{"compound": "triclinic C2H8ClN5O", "space_group": "P-1", "method": "r2SCAN+rVV10", "electrons per atom (filled shells, N 2p)": 3.7, "band centre from the valence band top (filled shells, N 2p) [eV]": -5.48, "electrons per atom (filled shells, Cl 3p)": 5.7, "band centre from the valence band top (filled shells, Cl 3p) [eV]": -1.12}
{"compound": "monoclinic CsPuGeSe3", "space_group": "P21/m", "method": "r2SCAN+rVV10", "sizes of spin moments (with spin-orbit coupling, Pu) [μB]": 4.63, "net spin moment (with spin-orbit coupling) [μB per formula unit]": 4.86}
{"compound": "triclinic Co5CrO12", "space_group": "P-1", "method": "r2SCAN+U+rVV10", "mean spins with what they induce (Cr) [μB]": 2}
{"compound": "cubic Cs4MnGe3Br12", "space_group": "Im-3m", "method": "r2SCAN+U+rVV10 shifted to the HSE06 gap", "refractive index at long wavelengths": 2.33, "electronic permittivity": 5.42, "refractive index at 589 nm": 2.86, "onset of direct absorption at 1 per μm [eV]": 2.13, "theoretical onset above band gap [eV]": 0.02, "onset of direct absorption at 10 per μm [eV]": 2.44}
{"compound": "hexagonal LiAcOsH6", "space_group": "P-6m2", "method": "r2SCAN meta-GGA", "formation energy [eV/atom]": -0.45}
{"compound": "orthorhombic Cu2O(SeO3)2", "space_group": "Pba2", "method": "r2SCAN+rVV10 shifted to the HSE06 gap", "refractive index at long wavelengths": 2.58, "electronic permittivity": 6.64, "refractive index at 589 nm": 2.91, "birefringence at long wavelengths": 0.484, "birefringence at 589 nm": 0.538, "onset of direct absorption at 1 per μm [eV]": 1.64}
{"compound": "monoclinic Mn2CrSe6", "space_group": "C2/m", "method": "r2SCAN+rVV10", "quadrupole coupling size (Cr) [MHz]": 1.41, "highest NQR line (Cr) [MHz]": 0.746}
{"compound": "MgMn2GaO6", "space_group": "P1", "method": "r2SCAN+U", "net magnetic moment [μB/atom]": 0.70}
{"compound": "tetragonal SrTiAsF", "space_group": "P4/nmm", "method": "r2SCAN meta-GGA", "site moments (Ti) [μB]": 1.11}
{"compound": "hexagonal LaRhAs", "space_group": "P63/mmc", "method": "r2SCAN meta-GGA", "electrons per atom (filled shells, As 4s)": 1.5, "band centre from the Fermi level (filled shells, As 4s) [eV]": -11.14, "electrons per atom (filled shells, As 4p)": 3.6, "band centre from the Fermi level (filled shells, As 4p) [eV]": -3.29}
{"compound": "orthorhombic MnSnSb", "space_group": "Fmmm", "method": "r2SCAN meta-GGA", "shear modulus [GPa]": 23.7, "Young's modulus [GPa]": 62.6, "Poisson ratio": 0.32, "density [g/cm³]": 7.56, "hydrostatic bulk modulus [GPa]": 58.7, "universal anisotropy index": 2.3}
{"compound": "orthorhombic Zn2SiO4", "space_group": "Pnma", "method": "r2SCAN meta-GGA", "formation energy [eV/atom]": -2.20, "observed": "Zn2SiO4 (willemite, R-3): formation enthalpy -391.9 kcal/mol (298 K)"}
{"compound": "monoclinic (NH4)2HPO3·H2O", "space_group": "P21/c", "method": "r2SCAN+rVV10", "electron density of states mass [m_e]": 1.1, "effective density of conduction states at 300 K [per cm³]": 3e+19, "distance to the next conduction band [eV]": 0.30, "hole mass [m_e]": 45, "hole density of states mass [m_e]": 26, "effective density of valence states at 300 K [per cm³]": 3.4e+21}
{"compound": "C10H9Cl3IO4S4", "space_group": "P-1", "method": "r2SCAN+rVV10", "mean Bader basin volume (C) [Å³]": 9.6, "mean Bader basin volume (H) [Å³]": 5.9, "mean Bader basin volume (O) [Å³]": 16.6, "mean Bader basin volume (S) [Å³]": 23.5, "mean Bader basin volume (I) [Å³]": 43.8, "mean Bader basin volume (Cl) [Å³]": 21.2}
{"compound": "hexagonal LaWGe3", "space_group": "P63/mmc", "method": "r2SCAN meta-GGA", "unscreened plasma energy of free electrons [eV]": 3.01, "least unscreened plasma energy over polarisations [eV]": 2.04, "lowest plasmon [eV]": 16.68, "sunlight absorbed by an opaque piece [%]": 48, "daylight through a 10 nm film [%]": 20, "width of hyperbolic range [eV]": 0.00}
{"compound": "CsZnAlAs2", "space_group": "Cmme", "method": "r2SCAN+rVV10", "field gradient Vzz (As) [×10²¹ V/m²]": 5.19, "field gradient's asymmetry (As)": 0.22, "quadrupole coupling size (As) [MHz]": 39.0, "highest NQR line (As) [MHz]": 19.7}
{"compound": "monoclinic FeCO3", "space_group": "C2/c", "method": "r2SCAN+U", "Curie Weiss temperature [K]": -29, "observed": "FeCO3 (R-3c): Curie-Weiss temperature -14 K (susceptibility fit above TN)"}
{"compound": "AcNiIrO6", "space_group": "P312", "method": "r2SCAN+U", "mean Bader basin volume (Ni) [Å³]": 7.6, "mean Bader basin volume (Ac) [Å³]": 22.4, "mean Bader basin volume (Ir) [Å³]": 10.7, "mean Bader basin volume (O) [Å³]": 13.6}
{"compound": "Pd3AgS", "space_group": "Pma2", "method": "r2SCAN meta-GGA", "resistivity times mean free path along worst axis [×10⁻¹⁶ Ω m²]": 26.7}
{"compound": "monoclinic CaMg2F6", "space_group": "C2/m", "method": "r2SCAN meta-GGA", "energy above hull [meV/atom]": 41, "cohesive energy [eV/atom]": 5.13, "density [g/cm³]": 2.87}
{"compound": "tetragonal RaIF", "space_group": "P4/nmm", "method": "r2SCAN + SOC", "valence spin splitting [meV]": 0.00, "valence spin splitting coefficient α [eV Å]": 0.00, "conduction spin splitting [meV]": 0.00, "conduction spin splitting coefficient α [eV Å]": 0.00}
{"compound": "Zn5Al3", "space_group": "Cmmm", "method": "r2SCAN meta-GGA", "absorption of a small sphere in water (400 to 700 nm) [μm²/μm³]": 5.8, "absorption of a small sphere in water (700 to 1350 nm) [μm²/μm³]": 0.47}
{"compound": "rhombohedral Li8CdGa2", "space_group": "R-3m", "method": "r2SCAN meta-GGA", "absorption of a small sphere in water (400 to 700 nm) [μm²/μm³]": 42, "absorption of a small sphere in water (700 to 1350 nm) [μm²/μm³]": 2.7}
{"compound": "tetragonal Sc4Ni3Al16", "space_group": "P4/mmm", "method": "r2SCAN meta-GGA", "plasma frequency [eV]": 3.04, "rms Fermi velocity [×10⁵ m/s]": 4.75, "resistivity times mean free path [×10⁻¹⁶ Ω m²]": 27.5, "lowest plasma frequency [eV]": 2.04, "highest plasma frequency [eV]": 3.43, "resistivity times mean free path along best axis [×10⁻¹⁶ Ω m²]": 22.3}
{"compound": "orthorhombic MgNiCu", "space_group": "Imma", "method": "r2SCAN meta-GGA", "states at the Fermi level per eV per atom of its element (Ni 3d)": 0.72, "states at the Fermi level per eV per atom of its element (Cu 3d)": 0.15}
{"compound": "rhombohedral Sc8Si3Te4S", "space_group": "R-3m", "method": "r2SCAN meta-GGA", "formation energy [eV/atom]": -1.26}
{"compound": "orthorhombic KGdFeO3", "space_group": "Cmcm", "method": "r2SCAN+U shifted to the HSE06 gap", "refractive index at long wavelengths": 1.87, "electronic permittivity": 3.49, "refractive index at 589 nm": 1.92, "birefringence at long wavelengths": 0.113, "birefringence at 589 nm": 0.121, "onset of direct absorption at 1 per μm [eV]": 3.26}
{"compound": "BaCr2(P2O7)2", "space_group": "P-1", "method": "HSE06 hybrid DFT", "theoretical band gap [eV]": 5.16}
{"compound": "CsH5P2O6", "space_group": "C2/c", "method": "r2SCAN meta-GGA", "mean Bader basin volume (Cs) [Å³]": 37.2, "mean Bader basin volume (H) [Å³]": 5.2, "mean Bader basin volume (P) [Å³]": 3.8, "mean Bader basin volume (O) [Å³]": 18.9}
{"compound": "triclinic Np2Cl8F", "space_group": "P-1", "method": "r2SCAN+rVV10", "volume [Å³/atom]": 28.5}
{"compound": "monoclinic Ca2ZnAl2", "space_group": "C2/m", "method": "r2SCAN meta-GGA", "electrons per atom (filled shells, Zn 3d)": 10, "band centre from the Fermi level (filled shells, Zn 3d) [eV]": -7.32, "electrons per atom (filled shells, Al 3p)": 3.1, "band centre from the Fermi level (filled shells, Al 3p) [eV]": -1.76}
{"compound": "triclinic Yb2Cu3(TeO3)4Cl4", "space_group": "P-1", "method": "r2SCAN+rVV10 shifted to the HSE06 gap", "refractive index at long wavelengths": 2.01, "electronic permittivity": 4.04, "refractive index at 589 nm": 2.07, "birefringence at long wavelengths": 0.192, "birefringence at 589 nm": 0.231, "Abbe number": 20}